OFR2 predicts that AgCd₂GaSe₄ (I4̄2m) has a reciprocal of the direction-averaged inverse hole effective mass of 0.213 m₀.

r2SCAN+rVV10 gives CuCoPd₂As₂ (P4̄m2) a net magnetization of 0.2 μ_B/atom.

DFT (r2SCAN) gives TaTi₄CN₄ (P3m1) a calculated density of 7.188 g/cm^3, a mean nearest-neighbour (NN) spacing of 2.159 Å, an a-axis length of 2.928 Å, a lattice constant c of 13.70 Å and an average distance from the Ti site to its 6 nearest neighbors of 2.174 Å.

DFT-LDA predicts that NiAs-type ScTe (-1.5% uniaxial strain along [11-20]) has a V/N of 24 Å^3/atom.

DFT (r2SCAN) gives YCu₂P₂ (P3̄m1) a calculated density of 5.487 g/cm^3, a mean nearest-neighbour (NN) spacing of 2.432 Å, an a-axis length of 3.894 Å, a lattice constant c of 6.406 Å and an average distance from the Y site to its 6 nearest neighbors of 2.824 Å.

r2SCAN+D3(BJ)-ATM+SOC gives La₃GeS₂ (P3̄m1) a density of states N(E) averaged over approximately E_F ± 0.2 eV of 0.383 states/eV per atom.

DFT (r2SCAN) predicts that MoCuAl (Fmmm) has a V/N of 14 Å^3/atom.

DFT (r2SCAN) gives GaB2 (P6/mmm) (on the lattice of AlB2) (remark: without LO-TO splitting) a top zone-centre optical mode of 968 1/cm.

DFT (PBEsol) gives BaSrF4 (P4/mmm) (1 + 1 superlattice) a bulk modulus K of 67 GPa.

hybrid DFT (HSE06) predicts that Al₃GaSb₂Bi₂ (Fmm2) (-1% uniaxial strain along [010]) has a V/N of 30 Å^3/atom.

MACE-MPA-0 (machine-learned potential) gives Zr₃TaSi₄ (Pm) a lowest ω_opt(Γ) (< 0 if imaginary) of 104.5 1/cm.

rVV10 gives LaSBr (P4/nmm) a lowest ω_opt(Γ) (< 0 if imaginary) of 58.42 1/cm.